Calculated properties

Compound, Symmetry, System, Theory, Remark, Result
WMoSe4, P-6m2, "neutral vacancy on the W sublattice, 24-atom host supercell", PBE+D3(BJ), "doubtful: the moment doesn't fit the electron count, so bands are partly filled on this k-mesh", M_tot per cell 0.750 Bohr magnetons; maximum local spin moment 0.097 Bohr magnetons
NaPt3B, P6/mmm, "neutral B vacancy, 30-atom cell", WC, -, electronic DOS in a window of about ±0.4 eV centered on the Fermi energy 0.359 states/eV per atom
ScInGaAlS6, R3, -, PW91, -, hole effective mass (harmonic mean over directions) 1.217 m_0
zircon-type ZrSiO4(110) slab, -, 9.4 Å thick film, HSE06@PBE, -, calculated smallest direct gap 6.403 eV